Simulation summary

compound & space group & case & theory & result \\
\hline
orthorhombic RuNiAl2 & Cmmm, no. 65 & uniaxial strain ∥ [100]: +3% & DFT-PBEsol & lattice parameter a 5.910 Å; b lattice parameter 11.48 Å; unit-cell edge length c 2.995 Å; crystallographic density D_x 6.984 g/cc; average nearest-neighbor distance 2.518 Å; shortest Ni–X distance (X in the first shell) 2.519 Å \\
rhombohedral ordered In0.4Ga0.6Sb & R3m, no. 160 & - & DFT-PBEsol & ΔH_f -0.1 eV atom⁻¹ \\